First-principles data

Calculations on a surface Al atom (bonded to 6 Ni and 4 Al, and to O of the adsorbate; 0.1 Å above the adsorbate-free surface's top heavy atom) beside intact adsorbed phenol on pristine NiAl(110) (θ = 1.08 nm⁻²) with r²SCAN+rVV10 yield a shortest Al-Ni bond distance of 2.48 Å, a longest Al-Ni bond distance of 2.64 Å, a minimum Al–Al bond length of 2.85 Å, an Al-Al bond length (max) of 3.01 Å and an Al–O bond length to the adsorbate of 2.19 Å.